Simulation summary

When Ag3Y2 (I4/mmm, #139) is calculated with r²SCAN, the energy of formation is -0.30 eV per atom.

When ZnHf4N2 (Cmcm, #63) is calculated with r²SCAN, the energy of formation is -1.26 eV per atom.

We ran r²SCAN on Sn4Ga2Mn6Th (P6/mmm, #191) and found that its energy of formation is -0.21 eV per atom.

When HfLiGe2 (P4/nmm, #129) is calculated with r²SCAN, the energy of formation is -0.43 eV per atom.

We ran r²SCAN on SmRhSn (P-62m) and found that its energy of formation is -0.94 eV per atom.

When GaCa2Ge (Amm2, #38) is calculated with r²SCAN, the energy of formation is -0.70 eV per atom.

When MgSc2O4 (Fd-3m) is calculated with r²SCAN, the energy of formation is -3.56 eV per atom.

We ran r²SCAN on Pt3Pa (P63/mmc, #194) and found that its energy of formation is -1.10 eV per atom.

We ran r²SCAN+U+rVV10 on VB2O4 (C2/c, #15) and found that its energy of formation is -2.55 eV per atom.

We ran r²SCAN+rVV10 on SnHgTl2S4 (I-42m, #121) and found that its energy of formation is -0.43 eV per atom.

We ran r²SCAN+rVV10 on Sc2TeSe2 (Fddd, #70) and found that its energy of formation is -1.78 eV per atom.

We ran r²SCAN on AuSr2 (Pnnm, #58) and found that its energy of formation is -0.59 eV per atom.

When GaBa3O5 (I4/mcm, #140) is calculated with r²SCAN, the energy of formation is -2.52 eV per atom.

We ran r²SCAN+rVV10 on Cs4Sb2O5 (Cm, #8) and found that its energy of formation is -1.70 eV per atom.

When cubic Hf3N4 is calculated with r²SCAN+rVV10, the energy of formation is -1.88 eV per atom.

When Li5Cu6(P2O7)4 (P-1) is calculated with r²SCAN+U, the energy of formation is -2.13 eV per atom.